{"formula": "Sr2Pt2Sn", "sg": "Immm", "xc": "r²SCAN", "calculated energy gap [eV]": 0.00}
{"formula": "NdIr2B2", "sg": "Fddd, No. 70", "xc": "r²SCAN", "remark": "4f levels left out", "calculated energy gap [eV]": 0.00}
{"formula": "Cs3HSe2O8", "sg": "C2/m, No. 12", "xc": "GW (G₀W₀@r2SCAN)", "calculated energy gap [eV]": 7.68}
{"formula": "NaFePO4", "sg": "Pnma", "xc": "HSE06", "calculated energy gap [eV]": 4.21}
{"formula": "Li2GeAt4", "sg": "C2/m, No. 12", "xc": "HSE06", "calculated energy gap [eV]": 2.03}
{"formula": "Ba4Ag3In", "sg": "Pmm2, No. 25", "xc": "r²SCAN", "calculated energy gap [eV]": 0.00}
{"formula": "PbLuAuS3", "sg": "Cmcm, No. 63", "xc": "HSE06", "calculated energy gap [eV]": 1.81}
{"formula": "SrZnSnF6", "sg": "P312, No. 149", "xc": "HSE06", "calculated energy gap [eV]": 4.75}
{"formula": "KTm2Cu3Se5", "sg": "Cmcm, No. 63", "xc": "HSE06", "remark": "4f levels left out", "calculated energy gap [eV]": 1.98}
{"formula": "Y2Pt2Sn", "sg": "Cmmm, No. 65", "xc": "r²SCAN", "calculated energy gap [eV]": 0.00}
{"formula": "zinc selenate", "sg": "Pnma, No. 62", "xc": "HSE06", "calculated energy gap [eV]": 4.50}
{"formula": "CuPdPtS4", "sg": "Imma, No. 74", "xc": "r²SCAN", "calculated energy gap [eV]": 0.00}